Relaxed structures from a DFT study of interstitial O near the interface of SiO2 on 4H-SiC(11-20)

They can include metastable forms and reference structures, such as a clean host or a free molecule. Learned potentials proposed many of the starting structures, and made any amorphous part.

A periodic cell (C80H4O58Si106), relaxed in r2SCAN:
248
Lattice="10.6618 0 0 0 10.0772 0 0.455 0.5969 26.1351" pbc="T T T"
C 8.143 2.101 0.531
Si 1.203 7.623 0.547
C 2.846 2.059 0.612
C 6.492 9.507 0.619
Si 8.21 0.198 0.694
Si 4.613 5.169 0.73
C 4.628 7.056 0.673
C 10.041 7.171 0.714
Si 6.396 7.614 0.688
Si 2.829 0.166 0.751
Si 1.033 2.599 0.778
Si 6.367 2.708 0.782
C 0.938 4.486 0.78
C 6.373 4.577 0.834
Si 9.934 5.309 0.814
O 1.229 9.859 1.127
Si 5.509 0.15 2.18
Si 3.723 2.68 2.204
Si 9.042 2.731 2.157
C 3.7 4.568 2.243
Si 1.925 5.208 2.245
C 1.961 7.128 2.231
C 7.316 7.108 2.24
Si 3.739 7.721 2.23
Si 9.102 7.759 2.227
C 9.111 9.656 2.223
C 5.491 2.041 2.271
C 0.141 2.079 2.299
C 9.047 4.611 2.299
Si 7.278 5.222 2.324
C 3.743 9.623 2.251
Si 0.195 0.232 2.354
C 8.161 2.086 3.734
C 6.412 9.618 3.736
Si 2.848 0.179 3.792
Si 8.181 0.194 3.764
C 2.824 2.073 3.758
Si 1.05 2.718 3.811
Si 6.38 2.687 3.795
C 1.055 4.601 3.808
C 6.371 4.578 3.824
Si 4.599 5.209 3.787
Si 9.941 5.225 3.818
C 4.628 7.106 3.769
C 9.95 7.124 3.784
Si 1.067 7.741 3.775
Si 6.408 7.734 3.769
C 1.067 9.628 3.837
Si 5.506 0.176 5.298
C 0.16 2.08 5.339
C 5.492 2.068 5.327
Si 3.715 2.696 5.308
Si 9.045 2.704 5.304
C 3.714 4.585 5.326
C 9.046 4.591 5.341
Si 1.944 5.225 5.337
Si 7.268 5.217 5.345
C 1.951 7.117 5.32
C 7.28 7.113 5.317
Si 3.729 7.734 5.309
Si 9.056 7.744 5.318
C 3.732 9.623 5.32
C 9.051 9.636 5.315
Si 0.168 0.184 5.353
C 2.822 2.074 6.846
C 8.153 2.077 6.847
C 4.611 7.111 6.847
C 6.383 9.625 6.845
Si 2.831 0.18 6.857
Si 8.156 0.183 6.852
Si 1.045 2.704 6.876
Si 6.376 2.697 6.866
C 1.05 4.592 6.874
C 6.378 4.586 6.876
Si 4.604 5.217 6.863
Si 9.936 5.222 6.871
C 9.941 7.118 6.857
Si 1.057 7.74 6.86
Si 6.386 7.737 6.85
C 1.053 9.629 6.879
C 0.15 2.079 8.416
C 5.482 2.074 8.403
Si 3.705 2.697 8.387
Si 9.036 2.702 8.396
C 3.712 4.585 8.399
C 9.044 4.59 8.402
Si 1.938 5.22 8.41
Si 7.269 5.219 8.406
C 1.942 7.116 8.398
C 7.274 7.114 8.388
Si 3.718 7.736 8.381
Si 9.049 7.741 8.394
C 3.711 9.624 8.393
C 9.04 9.63 8.392
Si 0.154 10.261 8.41
Si 5.486 10.257 8.388
C 2.807 2.07 9.914
C 8.139 2.077 9.934
Si 6.363 2.699 9.949
C 6.379 4.587 9.944
Si 4.603 5.215 9.936
Si 9.935 5.221 9.934
C 4.61 7.109 9.907
C 9.941 7.116 9.929
Si 1.051 7.742 9.936
Si 6.385 7.739 9.921
C 1.033 9.633 9.948
C 6.366 9.628 9.928
Si 2.811 10.254 9.93
Si 8.143 10.259 9.929
Si 1.033 2.702 9.962
C 1.048 4.59 9.95
Si 3.684 2.692 11.447
C 7.294 7.116 11.448
Si 3.718 7.725 11.434
C 5.46 2.078 11.492
C 10.788 2.092 11.523
Si 9.018 2.703 11.476
C 3.71 4.574 11.47
C 9.049 4.591 11.467
Si 1.944 5.222 11.488
Si 7.271 5.219 11.476
C 1.943 7.116 11.466
Si 9.065 7.747 11.468
C 3.693 9.615 11.468
C 9.022 9.634 11.466
Si 5.458 10.263 11.465
Si 10.797 10.27 11.487
C 2.747 2.047 12.924
C 4.659 7.048 12.904
C 8.097 2.059 13.009
C 6.389 4.582 13.03
Si 4.607 5.17 13.015
Si 9.958 5.242 12.985
C 9.962 7.125 13.015
Si 1.08 7.755 13.018
Si 6.393 7.75 12.956
C 1.008 9.632 13.022
C 6.316 9.642 12.996
Si 2.773 10.245 13.001
Si 8.095 10.239 12.999
Si 1.03 2.737 13.075
Si 6.343 2.7 13.052
C 1.09 4.634 13.06
Si 3.854 7.692 14.395
Si 3.575 2.607 14.45
Si 8.984 2.742 14.461
C 9.041 4.622 14.495
Si 7.288 5.309 14.513
C 2.076 7.217 14.537
C 7.267 7.168 14.5
Si 9.026 7.713 14.54
C 3.724 9.534 14.49
C 8.995 9.568 14.481
Si 10.704 10.231 14.524
C 10.73 2.049 14.601
C 5.363 2.053 14.578
C 3.729 4.51 14.598
Si 1.997 5.337 14.61
Si 5.452 10.236 14.586
H 8.503 9.946 15.385
H 2.875 2.091 15.642
O 4.75 7.266 15.727
O 0.966 5.066 15.838
O 3.066 9.481 15.82
O 6.2 9.474 15.837
O 5.468 2.705 15.896
O 6.428 5.019 15.875
Si 10.02 5.322 15.933
O 9.701 6.932 15.868
O 0.567 9.483 15.877
O 8.461 2.346 15.984
O 0.349 2.436 16.012
Si 4.979 4.298 16.007
Si 6.283 7.825 15.951
Si 1.783 8.415 15.967
Si 9.695 2.807 16.965
O 9.611 4.429 17.238
O 1.623 7.603 17.343
O 4.309 4.624 17.431
O 6.904 7.473 17.399
O 9.698 2.062 18.365
Si 1.644 7.756 18.947
Si 7.051 8.121 18.88
Si 4.464 4.247 18.989
O 8.493 8.865 18.98
O 5.743 9.065 19.082
O 3.959 2.75 19.239
O 3.221 7.979 19.25
O 6.029 4.292 19.361
O 0.525 8.864 19.35
O 3.56 10.386 19.624
O 1.295 6.423 19.805
Si 4.314 9.002 19.839
Si 9.277 2.076 19.924
O 3.619 5.239 19.919
O 7.003 7.024 20.048
Si 9.732 9.16 20.001
O 7.717 2.423 20.097
Si 3.227 1.73 20.229
O 1.65 2.048 20.237
O 9.623 0.615 20.474
Si 6.82 3.648 20.619
O 10.084 3.16 20.802
Si 2.353 5.7 20.809
Si 0.927 2.98 21.342
O 7.649 4.854 21.288
O 9.571 8.31 21.361
O 4.571 8.631 21.39
O 1.626 4.428 21.472
Si 6.94 6.289 21.48
O 5.791 3.172 21.743
O 3.669 1.773 21.78
O 5.414 6.21 22.019
O 2.87 6.679 22.005
Si 4.311 7.354 22.353
O 7.707 7.07 22.644
Si 4.95 2.167 22.658
Si 8.752 8.272 22.744
O 1.015 2.267 22.799
O 5.834 0.877 23.005
O 7.986 9.633 23.116
Si 7.145 0.671 23.919
O 4.489 7.897 23.872
O 8.029 2.031 23.951
O 4.526 2.858 24.042
O 9.734 7.892 23.954
O 10.063 3.722 24.077
O 1.778 9.727 24.108
Si 0.879 3.076 24.186
O 2.235 3.981 24.376
O 7.613 4.562 24.434
Si 8.651 3.292 24.758
Si 3.66 3.634 25.142
C 1.206 9.243 25.056
Si 10.117 8.717 25.276
Si 4.037 8.238 25.381
O 6.488 10.424 25.393
O 4.382 5.039 25.548
Si 7.797 5.771 25.526
O 7.503 7.4 25.499
O 9.311 10.118 25.518
O 0.801 2.362 25.648
O 9.398 5.575 25.716
O 2.682 7.346 25.67
O 3.793 9.856 25.685
H 6.052 2.863 25.752
H 1.894 5.466 26.027

A periodic cell (C80H4O58Si106), relaxed in r2SCAN:
248
Lattice="10.6618 0 0 0 10.0772 0 0.455 0.5969 26.1351" pbc="T T T"
Si 2.651 0.12 0.327
C 2.774 2.055 0.549
C 8.122 2.125 0.515
C 6.526 9.508 0.564
Si 8.223 0.222 0.693
Si 1.001 2.635 0.745
Si 4.587 5.163 0.734
C 4.584 7.039 0.691
C 10.076 7.281 0.725
Si 6.371 7.617 0.652
Si 6.344 2.715 0.757
C 0.932 4.541 0.772
C 6.351 4.585 0.815
Si 9.935 5.394 0.779
Si 1.136 7.728 0.981
O 1.071 9.449 1.228
Si 5.436 0.132 2.103
Si 9.026 2.731 2.13
C 3.633 9.613 2.114
C 5.459 2.024 2.233
Si 3.683 2.631 2.16
C 3.68 4.529 2.237
C 7.287 7.106 2.217
Si 3.727 7.727 2.249
Si 9.056 7.779 2.229
C 0.137 2.026 2.256
C 9.046 4.627 2.264
Si 1.915 5.164 2.289
Si 7.26 5.219 2.305
C 9.045 9.662 2.258
Si 0.127 0.164 2.402
C 1.985 7.046 2.399
Si 2.817 0.15 3.725
C 2.8 2.045 3.734
C 8.136 2.089 3.715
C 6.349 9.612 3.703
Si 8.119 0.195 3.767
Si 1.028 2.675 3.8
Si 6.347 2.673 3.768
C 1.023 4.558 3.819
C 6.353 4.566 3.807
Si 4.579 5.189 3.777
Si 9.916 5.213 3.81
C 4.614 7.092 3.775
C 9.921 7.115 3.788
Si 6.382 7.729 3.759
Si 1.04 7.714 3.871
C 1.035 9.606 3.872
Si 5.468 0.159 5.277
C 0.13 2.06 5.333
C 5.469 2.054 5.309
Si 3.69 2.674 5.288
Si 9.017 2.693 5.294
C 3.693 4.565 5.318
C 9.022 4.58 5.332
Si 1.921 5.194 5.348
Si 7.244 5.204 5.334
C 7.255 7.102 5.309
Si 3.71 7.718 5.313
Si 9.024 7.733 5.322
C 3.696 9.605 5.288
C 9.01 9.626 5.314
Si 0.133 0.169 5.371
C 1.932 7.087 5.373
Si 2.805 0.162 6.839
C 2.799 2.057 6.833
C 8.129 2.065 6.84
C 4.59 7.095 6.849
Si 6.363 7.724 6.846
C 6.353 9.613 6.832
Si 8.126 0.17 6.852
Si 1.022 2.685 6.871
Si 6.352 2.683 6.853
C 1.027 4.571 6.879
C 6.357 4.572 6.867
Si 4.583 5.2 6.857
Si 9.913 5.207 6.867
C 9.917 7.104 6.86
Si 1.033 7.722 6.89
C 1.026 9.611 6.89
C 5.463 2.06 8.395
C 10.791 2.063 8.414
Si 3.685 2.681 8.379
Si 9.016 2.688 8.39
C 3.694 4.57 8.395
C 9.025 4.576 8.398
Si 1.92 5.203 8.414
Si 7.249 5.206 8.4
C 1.924 7.098 8.416
C 7.253 7.101 8.385
Si 3.7 7.721 8.384
Si 9.027 7.728 8.396
C 3.689 9.609 8.382
C 9.016 9.617 8.392
Si 5.464 10.242 8.38
Si 10.794 10.246 8.417
C 2.791 2.056 9.909
C 8.123 2.064 9.929
Si 6.347 2.685 9.942
C 6.363 4.574 9.939
Si 4.588 5.201 9.933
Si 9.92 5.207 9.931
C 4.595 7.095 9.909
C 9.925 7.103 9.93
Si 1.035 7.728 9.947
Si 6.369 7.726 9.921
C 6.349 9.616 9.924
Si 2.795 10.24 9.925
Si 8.125 10.245 9.928
Si 1.017 2.688 9.96
C 1.032 4.575 9.953
C 1.016 9.619 9.952
Si 3.671 2.678 11.443
Si 3.707 7.711 11.439
C 5.447 2.065 11.487
C 10.776 2.079 11.522
Si 9.005 2.69 11.469
C 3.699 4.561 11.469
C 9.037 4.579 11.464
Si 1.933 5.208 11.49
Si 7.26 5.206 11.472
C 1.932 7.102 11.474
C 7.282 7.104 11.45
Si 9.053 7.734 11.47
C 3.681 9.601 11.463
C 9.01 9.621 11.465
Si 5.446 10.25 11.463
Si 10.785 10.257 11.492
C 2.738 2.035 12.924
C 4.652 7.035 12.911
C 8.085 2.047 12.998
Si 6.332 2.688 13.046
C 6.381 4.571 13.028
Si 4.6 5.159 13.015
Si 9.953 5.231 12.981
C 9.956 7.114 13.015
Si 1.076 7.743 13.026
Si 6.386 7.739 12.963
C 1.001 9.619 13.026
C 6.308 9.629 12.996
Si 2.768 10.232 13
Si 8.086 10.227 12.998
Si 1.02 2.725 13.075
C 1.084 4.622 13.062
Si 8.973 2.732 14.443
Si 3.86 7.68 14.411
Si 3.569 2.595 14.45
C 9.039 4.611 14.487
Si 7.289 5.301 14.506
C 2.077 7.207 14.547
C 7.264 7.161 14.511
Si 9.023 7.702 14.542
C 3.724 9.522 14.489
C 8.989 9.558 14.481
Si 10.698 10.217 14.527
C 5.357 2.04 14.575
C 10.717 2.036 14.597
C 3.726 4.499 14.6
Si 1.993 5.326 14.616
Si 5.451 10.223 14.59
H 8.497 9.935 15.385
H 2.867 2.082 15.643
O 4.761 7.263 15.747
O 0.961 5.051 15.843
O 3.062 9.485 15.814
O 6.201 9.468 15.846
O 5.469 2.693 15.89
O 6.44 5.005 15.87
Si 10.015 5.308 15.93
O 9.702 6.92 15.867
O 0.561 9.467 15.881
O 8.432 2.34 15.957
O 0.323 2.427 16.009
Si 4.99 4.287 15.999
Si 6.297 7.821 15.984
Si 1.788 8.412 15.973
Si 9.658 2.796 16.947
O 9.591 4.416 17.23
O 4.359 4.628 17.431
O 6.942 7.493 17.44
O 1.675 7.614 17.36
O 9.619 2.033 18.334
Si 7.172 8.134 18.925
Si 4.553 4.305 18.994
Si 1.733 7.828 18.957
O 8.611 8.895 18.973
O 3.307 8.072 19.242
O 5.864 9.062 19.17
O 3.979 2.849 19.3
O 0.634 8.962 19.334
O 6.12 4.335 19.366
O 3.747 10.463 19.64
O 1.392 6.511 19.841
Si 9.288 2.114 19.91
O 3.755 5.371 19.882
Si 4.417 9.044 19.887
Si 9.841 9.229 20
O 7.215 7.085 20.145
O 1.702 1.994 20.242
O 7.74 2.449 20.184
Si 3.296 1.767 20.255
O 9.68 0.676 20.488
O 10.158 3.244 20.663
Si 6.87 3.714 20.662
Si 2.467 5.734 20.781
Si 0.97 3.013 21.262
O 7.753 4.875 21.337
O 1.751 4.419 21.358
O 9.748 8.387 21.367
O 4.604 8.659 21.448
Si 7.185 6.361 21.59
O 3.715 1.817 21.81
O 5.792 3.293 21.768
O 3.017 6.618 22.026
O 5.662 6.357 22.153
Si 4.412 7.36 22.395
Si 5.004 2.225 22.666
O 8.107 7.03 22.735
O 0.943 2.377 22.751
Si 9.026 8.355 22.806
O 5.949 0.96 22.954
O 8.079 9.623 23.112
O 1.952 10.176 23.741
Si 7.262 0.713 23.861
O 8.15 2.073 23.868
O 4.405 7.811 23.945
O 10.154 8.252 23.957
O 4.538 2.885 24.054
Si 0.847 3.185 24.136
O 10.054 3.873 24.071
O 2.227 4.043 24.319
O 7.598 4.579 24.433
Si 8.666 3.336 24.736
C 1.684 10.15 24.905
Si 3.626 3.663 25.114
Si 10.562 9.073 25.291
O 6.649 10.507 25.34
O 7.428 7.416 25.441
Si 4.08 8.35 25.415
O 4.317 5.079 25.548
Si 7.768 5.806 25.504
O 4.201 9.966 25.524
O 0.737 2.458 25.599
O 9.486 10.272 25.552
H 6.037 2.882 25.72
O 9.375 5.704 25.694
O 2.505 7.988 25.799
H 1.926 5.522 26.038

A periodic cell (C80H4O58Si106, charge +2), relaxed in r2SCAN:
248
Lattice="10.6618 0 0 0 10.0772 0 0.455 0.5969 26.1351" pbc="T T T"
C 8.149 2.117 0.511
C 2.836 2.065 0.606
C 4.561 7.094 0.629
C 6.521 9.516 0.578
Si 2.878 0.198 0.697
Si 8.226 0.223 0.683
Si 1.041 2.615 0.743
Si 4.599 5.184 0.709
C 10.086 7.259 0.722
Si 6.374 7.63 0.663
Si 6.365 2.728 0.762
C 0.965 4.524 0.756
C 6.368 4.606 0.807
Si 9.962 5.331 0.797
Si 1.164 7.753 0.913
O 1.204 9.545 1.002
Si 9.052 2.728 2.14
Si 5.528 0.162 2.166
C 0.17 2.04 2.247
C 5.499 2.049 2.249
Si 3.732 2.683 2.208
C 3.711 4.572 2.231
C 7.296 7.114 2.217
C 3.737 9.624 2.2
C 9.093 9.665 2.217
Si 0.175 0.192 2.343
C 9.066 4.625 2.268
Si 1.937 5.175 2.278
Si 7.277 5.226 2.312
C 1.993 7.082 2.341
Si 3.758 7.72 2.253
Si 9.057 7.784 2.258
C 2.834 2.07 3.746
C 8.173 2.097 3.714
C 6.409 9.623 3.72
Si 2.858 0.183 3.784
Si 8.175 0.209 3.776
Si 1.059 2.695 3.808
Si 6.387 2.692 3.792
C 1.051 4.579 3.806
C 6.382 4.581 3.809
Si 4.61 5.206 3.793
Si 9.941 5.218 3.821
C 4.639 7.107 3.766
C 9.946 7.123 3.773
Si 6.41 7.738 3.779
C 1.077 9.616 3.803
Si 1.064 7.726 3.853
Si 5.508 0.179 5.302
C 0.164 2.072 5.322
C 5.501 2.069 5.313
Si 3.724 2.695 5.314
Si 9.05 2.705 5.307
C 3.72 4.583 5.317
C 9.049 4.591 5.331
Si 7.271 5.216 5.35
C 1.955 7.104 5.348
C 7.282 7.113 5.309
Si 3.733 7.731 5.324
Si 9.051 7.743 5.332
C 3.733 9.62 5.3
C 9.052 9.635 5.303
Si 0.167 0.183 5.352
Si 1.947 5.208 5.353
C 2.827 2.071 6.836
C 8.158 2.076 6.837
C 4.614 7.109 6.844
C 6.385 9.624 6.835
Si 2.833 0.178 6.859
Si 8.158 0.183 6.859
Si 1.05 2.698 6.88
Si 6.381 2.697 6.87
C 1.052 4.584 6.872
C 6.382 4.585 6.868
Si 4.609 5.214 6.871
Si 9.938 5.219 6.878
C 9.942 7.115 6.853
Si 1.057 7.735 6.887
Si 6.388 7.737 6.86
C 1.056 9.624 6.864
C 0.154 2.075 8.408
C 5.487 2.072 8.396
Si 3.709 2.695 8.393
Si 9.04 2.7 8.401
C 3.715 4.583 8.394
C 9.046 4.588 8.397
Si 1.941 5.216 8.421
Si 7.271 5.218 8.413
C 1.944 7.111 8.404
C 7.275 7.112 8.384
Si 3.72 7.734 8.391
Si 9.049 7.739 8.403
C 3.713 9.621 8.384
C 9.042 9.628 8.386
Si 0.155 10.259 8.413
Si 5.488 10.256 8.393
C 2.81 2.067 9.909
C 8.143 2.075 9.929
C 1.05 4.586 9.949
C 6.381 4.585 9.941
Si 4.606 5.213 9.943
Si 9.938 5.218 9.941
C 4.612 7.106 9.905
C 9.942 7.113 9.928
Si 1.052 7.739 9.948
Si 6.386 7.737 9.928
C 1.035 9.63 9.942
C 6.369 9.626 9.924
Si 2.813 10.252 9.934
Si 8.145 10.257 9.934
Si 1.037 2.699 9.967
Si 6.367 2.697 9.954
C 7.296 7.113 11.449
Si 3.719 7.722 11.44
C 5.464 2.076 11.489
C 10.791 2.09 11.519
Si 3.688 2.689 11.45
Si 9.022 2.701 11.478
C 3.713 4.571 11.469
C 9.051 4.588 11.466
Si 1.946 5.219 11.495
Si 7.274 5.216 11.482
C 1.944 7.113 11.468
Si 9.065 7.745 11.475
C 3.696 9.612 11.464
C 9.024 9.631 11.463
Si 5.46 10.261 11.47
Si 10.799 10.268 11.491
C 2.75 2.044 12.922
C 4.661 7.045 12.905
C 8.1 2.057 13.005
C 6.391 4.58 13.032
Si 4.61 5.168 13.019
Si 9.961 5.24 12.99
C 9.963 7.122 13.016
Si 6.395 7.748 12.963
Si 1.081 7.753 13.023
C 1.01 9.629 13.022
C 6.318 9.639 12.998
Si 2.776 10.243 13.003
Si 8.096 10.237 13.002
Si 1.033 2.735 13.079
Si 6.346 2.698 13.055
C 1.091 4.631 13.061
Si 3.857 7.689 14.399
Si 3.577 2.602 14.452
Si 8.985 2.739 14.459
C 9.043 4.619 14.497
Si 7.291 5.306 14.518
C 2.078 7.215 14.538
C 7.269 7.166 14.507
Si 9.028 7.711 14.546
C 3.729 9.531 14.491
C 8.997 9.566 14.481
Si 10.705 10.229 14.526
C 5.366 2.05 14.581
C 10.731 2.046 14.602
C 3.73 4.507 14.597
Si 1.999 5.335 14.614
Si 5.456 10.232 14.594
H 8.503 9.947 15.383
H 2.872 2.086 15.641
O 4.75 7.26 15.733
O 0.968 5.063 15.843
O 3.067 9.483 15.818
O 6.202 9.468 15.846
O 5.469 2.705 15.897
O 6.429 5.019 15.88
Si 10.022 5.319 15.937
O 9.703 6.93 15.873
O 0.566 9.48 15.88
O 8.457 2.343 15.98
O 0.348 2.433 16.014
Si 4.98 4.297 16.002
Si 6.283 7.82 15.959
Si 1.786 8.418 15.961
Si 9.691 2.805 16.958
O 9.611 4.424 17.243
O 1.635 7.607 17.342
O 4.306 4.62 17.43
O 6.893 7.469 17.422
O 9.681 2.054 18.362
Si 1.656 7.75 18.937
Si 7.056 8.119 18.892
Si 4.475 4.247 18.979
O 8.507 8.846 19.004
O 5.756 9.071 19.116
O 3.99 2.746 19.256
O 3.233 7.956 19.27
O 6.04 4.317 19.361
O 0.553 8.87 19.367
O 3.547 10.374 19.628
O 1.293 6.416 19.796
Si 4.316 8.999 19.839
Si 9.263 2.074 19.912
O 3.631 5.223 19.936
Si 9.756 9.17 19.992
O 7.705 2.416 20.122
O 7.011 7.053 20.102
Si 3.23 1.726 20.215
O 1.652 2.049 20.232
O 9.625 0.618 20.484
Si 6.818 3.659 20.611
O 10.071 3.16 20.798
Si 2.348 5.687 20.789
Si 0.916 2.985 21.314
O 7.646 4.851 21.315
O 9.632 8.339 21.388
O 4.55 8.642 21.41
O 1.617 4.426 21.481
Si 6.96 6.292 21.511
O 5.771 3.203 21.739
O 3.656 1.755 21.784
O 2.859 6.662 22.003
O 5.447 6.25 22.106
Si 4.287 7.352 22.342
Si 4.947 2.177 22.628
O 7.787 7.035 22.683
Si 8.781 8.273 22.734
O 0.993 2.269 22.793
O 5.852 0.891 22.969
O 8.02 9.617 23.166
O 1.69 9.693 23.372
Si 7.152 0.689 23.883
O 8.067 2.028 23.937
O 4.325 7.902 23.887
O 4.524 2.844 24.037
O 9.822 7.936 23.963
O 10.081 3.769 24.113
Si 0.885 3.104 24.16
C 1.056 9.412 24.251
O 2.235 4.007 24.364
O 7.638 4.576 24.433
Si 8.659 3.3 24.742
Si 3.661 3.642 25.113
Si 10.118 8.722 25.309
Si 3.991 8.388 25.367
O 6.504 10.441 25.364
O 4.336 5.068 25.536
Si 7.802 5.801 25.505
O 7.503 7.438 25.476
O 3.789 10.034 25.516
O 9.464 10.166 25.532
O 0.846 2.334 25.609
H 6.057 2.887 25.725
O 9.414 5.696 25.694
O 2.412 7.949 25.68
H 1.937 5.514 26.012

A periodic cell (C80H4O58Si106), relaxed in r2SCAN:
248
Lattice="10.6618 0 0 0 10.0772 0 0.455 0.5969 26.1351" pbc="T T T"
C 8.129 2.102 0.529
C 2.817 2.066 0.613
C 6.52 9.5 0.585
Si 2.821 0.182 0.72
Si 8.245 0.189 0.669
Si 4.585 5.191 0.719
C 4.569 7.09 0.65
Si 6.373 7.611 0.656
Si 1.043 7.747 0.652
Si 1.016 2.624 0.759
Si 6.351 2.713 0.775
C 0.916 4.512 0.766
C 6.342 4.584 0.823
Si 9.904 5.339 0.823
C 9.979 7.177 0.777
O 1.208 9.658 1.068
Si 9.024 2.717 2.149
Si 5.515 0.148 2.16
Si 3.709 2.686 2.203
C 3.677 4.577 2.235
Si 1.897 5.221 2.241
C 1.929 7.135 2.239
C 7.267 7.101 2.232
Si 3.705 7.72 2.226
Si 9.049 7.748 2.235
C 3.73 9.627 2.214
C 9.086 9.649 2.234
Si 0.172 0.191 2.339
C 0.142 2.045 2.267
C 5.477 2.039 2.264
C 9.024 4.592 2.299
Si 7.254 5.215 2.317
C 8.148 2.079 3.732
C 6.392 9.613 3.73
Si 2.839 0.177 3.777
Si 8.164 0.189 3.766
C 2.813 2.07 3.753
Si 1.036 2.705 3.798
Si 6.365 2.683 3.791
C 1.031 4.591 3.799
C 6.35 4.573 3.821
Si 4.578 5.208 3.783
Si 9.914 5.219 3.816
C 4.599 7.107 3.765
C 9.919 7.12 3.796
Si 1.04 7.727 3.787
Si 6.379 7.728 3.763
C 1.058 9.62 3.822
Si 0.152 0.178 5.344
Si 5.492 0.171 5.294
C 0.146 2.074 5.329
C 5.479 2.063 5.324
Si 3.702 2.692 5.306
Si 9.029 2.699 5.301
C 3.696 4.58 5.322
C 9.027 4.585 5.342
Si 1.923 5.215 5.333
Si 7.249 5.212 5.342
C 1.93 7.108 5.325
C 7.258 7.109 5.314
Si 3.707 7.728 5.307
Si 9.035 7.737 5.324
C 3.716 9.618 5.308
C 9.035 9.63 5.316
C 2.809 2.069 6.843
C 8.14 2.072 6.847
C 4.593 7.107 6.845
Si 6.369 7.732 6.849
C 6.369 9.62 6.842
Si 2.817 0.175 6.852
Si 8.143 0.178 6.853
Si 1.032 2.698 6.871
Si 6.363 2.692 6.865
C 1.034 4.585 6.872
C 6.363 4.581 6.875
Si 4.588 5.212 6.861
Si 9.919 5.216 6.871
C 9.923 7.112 6.863
Si 1.039 7.732 6.863
C 1.039 9.623 6.872
C 5.471 2.069 8.403
C 10.801 2.073 8.414
Si 3.693 2.692 8.387
Si 9.024 2.697 8.396
C 3.7 4.58 8.398
C 9.031 4.585 8.403
Si 1.925 5.214 8.409
Si 7.255 5.214 8.406
C 1.928 7.11 8.399
C 7.259 7.109 8.388
Si 3.705 7.73 8.382
Si 9.035 7.736 8.398
C 3.699 9.619 8.389
C 9.027 9.625 8.393
Si 5.474 10.251 8.387
Si 10.804 10.255 8.407
C 2.798 2.065 9.915
C 8.13 2.072 9.935
Si 6.354 2.693 9.949
C 6.368 4.582 9.945
Si 4.592 5.21 9.936
Si 9.925 5.216 9.935
C 4.599 7.104 9.908
C 9.931 7.111 9.932
Si 1.041 7.736 9.939
Si 6.375 7.734 9.923
C 1.024 9.628 9.947
C 6.356 9.623 9.929
Si 2.802 10.249 9.93
Si 8.133 10.254 9.931
Si 1.024 2.697 9.961
C 1.038 4.584 9.951
Si 3.676 2.687 11.448
Si 3.711 7.72 11.439
C 5.453 2.073 11.493
C 10.781 2.087 11.524
Si 9.011 2.698 11.476
C 3.703 4.569 11.472
C 9.041 4.586 11.469
Si 1.936 5.217 11.489
Si 7.264 5.214 11.477
C 1.936 7.111 11.47
C 7.286 7.111 11.452
Si 9.057 7.742 11.472
C 3.686 9.61 11.468
C 9.015 9.629 11.468
Si 5.451 10.258 11.467
Si 10.79 10.265 11.489
C 2.742 2.042 12.928
C 4.654 7.043 12.911
C 8.091 2.054 13.008
C 6.384 4.578 13.032
Si 4.602 5.166 13.017
Si 9.954 5.238 12.986
C 9.959 7.12 13.017
Si 6.389 7.746 12.963
Si 1.078 7.75 13.024
C 1.004 9.627 13.024
C 6.311 9.637 13
Si 2.77 10.24 13.004
Si 8.09 10.234 13.002
Si 1.024 2.733 13.078
Si 6.337 2.696 13.053
C 1.086 4.629 13.063
Si 3.858 7.688 14.409
Si 3.571 2.602 14.454
Si 8.978 2.738 14.459
C 9.039 4.617 14.495
Si 7.289 5.306 14.513
C 2.076 7.214 14.546
C 7.266 7.166 14.509
Si 9.025 7.708 14.544
C 3.724 9.529 14.495
C 8.992 9.564 14.482
Si 10.701 10.226 14.526
C 5.359 2.048 14.581
C 10.723 2.044 14.603
C 3.727 4.506 14.601
Si 1.995 5.333 14.615
Si 5.452 10.23 14.593
H 8.501 9.942 15.387
H 2.87 2.088 15.646
O 4.759 7.267 15.744
O 0.963 5.059 15.843
O 3.064 9.483 15.823
O 6.202 9.472 15.846
O 5.467 2.702 15.898
O 6.434 5.014 15.876
Si 10.017 5.315 15.936
O 9.702 6.927 15.87
O 0.564 9.479 15.88
O 8.449 2.342 15.979
O 0.338 2.43 16.015
Si 4.984 4.295 16.006
Si 6.295 7.824 15.974
Si 1.783 8.416 15.975
Si 9.681 2.8 16.965
O 9.604 4.422 17.239
O 4.335 4.633 17.434
O 6.943 7.484 17.422
O 1.638 7.618 17.36
O 9.667 2.049 18.361
Si 7.123 8.111 18.915
Si 4.515 4.283 18.994
Si 1.693 7.79 18.962
O 8.568 8.846 19.029
O 5.821 9.058 19.118
O 3.268 8.038 19.241
O 3.93 2.826 19.28
O 6.084 4.276 19.35
O 0.587 8.898 19.389
O 3.693 10.437 19.618
O 1.365 6.453 19.821
Si 9.294 2.085 19.931
O 3.733 5.336 19.913
Si 4.382 9.024 19.853
O 7.088 7.03 20.103
Si 9.796 9.177 20.057
Si 3.261 1.743 20.243
O 1.668 1.983 20.247
O 7.738 2.415 20.159
O 9.662 0.638 20.502
Si 6.845 3.659 20.64
O 10.132 3.197 20.749
Si 2.437 5.717 20.798
Si 0.966 2.987 21.301
O 7.692 4.845 21.315
O 1.729 4.403 21.397
O 9.687 8.359 21.441
O 4.604 8.644 21.407
Si 7.056 6.308 21.546
O 3.683 1.784 21.801
O 5.782 3.219 21.752
O 2.947 6.656 22.026
O 5.535 6.28 22.111
Si 4.366 7.371 22.378
Si 4.971 2.187 22.665
O 7.918 7.013 22.697
O 1.018 2.318 22.781
Si 8.893 8.278 22.847
O 5.876 0.901 22.98
O 2.013 9.557 23.242
O 8.013 9.591 23.165
C 0.982 9.768 23.705
Si 7.176 0.665 23.906
O 8.061 2.024 23.946
O 4.46 7.912 23.902
O 4.525 2.86 24.054
O 10.057 3.75 24.087
O 9.889 7.968 24.068
Si 0.87 3.11 24.173
O 2.229 4.008 24.363
O 7.598 4.548 24.438
Si 8.649 3.294 24.765
Si 3.644 3.647 25.134
Si 10.487 8.92 25.258
Si 3.976 8.329 25.374
O 6.492 10.432 25.373
O 4.33 5.068 25.544
Si 7.775 5.777 25.513
O 7.432 7.386 25.46
O 9.489 10.206 25.539
O 0.821 2.36 25.621
O 3.717 9.964 25.568
O 9.371 5.595 25.723
O 2.507 7.678 25.653
H 6.034 2.86 25.75
H 1.866 5.512 26.016
